First-principles data

When famatinite-type In₀.₇₅Ga₀.₂₅As is calculated with r2SCAN, the E_form is -0.40 eV/atom.

When Ta₂NbMo₃ (space group R3̄m) is calculated with PET-OMAD-S (machine-learned potential), the E_form is 0.04 eV/atom.

We ran PBEsol+D3 on SbNTe (space group P2₁/c) and found that its E_form is 0.07 eV/atom.

We ran LDA on La₂PtNiB₂N₂ (space group P4̄m2) and found that its E_form is -1.24 eV/atom.

When YSeF (yttrium fluoroselenide) (space group P6₃mc) is calculated with r2SCAN, the E_form is -3.10 eV/atom.

We ran GAM on VMoGe₄ (space group C2/m) and found that its E_form is -0.38 eV/atom.

When SrPAs (space group Cmcm) is calculated with PBEsol, the E_form is -0.60 eV/atom.

We ran r²SCAN+rVV10 on SrI2 (space group R-3m) and found that its E_form is -2.19 eV/atom. Experiment gives SrI2 (Pbca) a formation enthalpy of -558.1 kJ/mol (298 K).

We ran SOGGA on Ti₂Ni₃ (space group C2/m) and found that its E_form is -0.38 eV/atom.

When ZrNb₃Ti₄Ge₄ (space group Amm2) is calculated with r2SCAN, the E_form is -0.63 eV/atom.

When Ag2SiS2Te (space group Imm2) is calculated with PET-OMat-S (machine-learned potential), the E_form is -0.27 eV/atom.

When MoCu2 (space group Fd-3m) is calculated with LDA, the E_form is 0.19 eV/atom.